Simulation summary

monoclinic Rh2CaBa3O9 in No. 15 by r²SCAN -> ρλ product along the least favorable axis 127 ×10⁻¹⁶ Ω m², current spin polarisation P -100 %